Calculated properties

MACE-MPA-0 (machine-learned potential) predicts that N substituting for C (site 3 of 3) in Hf8C5 (R-3m) (1 in 10) has a substitution energy of -1.86 eV.
PET-MAD-S 1.6 (machine-learned potential) predicts that neutral v_Ti (site 2 of 7) in monoclinic ordered Hf0.125Ti0.875Si (#6) (32-atom supercell, referenced to the pure elements) has a formation energy of 3.17 eV.
HSE predicts that Sb substituting for Se (site 2 of 4) in Cd3Hg3S2Se4 (P3m1) (8.33% Sb) (remark: doubtful: the k-mesh, or the interpolation on it, may be too coarse) has a M_tot per cell of 0.000 μ_B and a maximum site-projected spin moment of 0.000 μ_B.
GGA-PBEsol gives hexagonal Ag2 Co1 Sn2 (#187) a lowest optical phonon frequency at Γ (imaginary shown as negative) of 81.61 cm⁻¹.
WC gives a (110) slab of tetragonal Ir1 Ru1 (#123) (5.7-Å-thick slab) an average DOS within approximately ±0.2 eV of the Fermi level of 1.439 states/eV per atom.
PBEsol+D3(BJ) predicts that the (110) surface of Cd2SSe (P4/mmm) (13.8 Å film) (remark: doubtful: it includes the strain energy of another functional's geometry) has a surface energy of 0.66 J/m^2.
LAK predicts that monoclinic As1 Ga5 In1 Sb5 (#8) has a direction-averaged hole mass mh (harmonic mean) of 0.071 m0.
HSE06@PBE predicts that the (0001) surface of alpha-Ga2O3 (R-3c) (9.0 Å film) has a theoretical band gap Eg of 4.62 eV. As measured, bulk Ga2O3 (α, corundum, R-3c) has a band gap of 5.1 eV.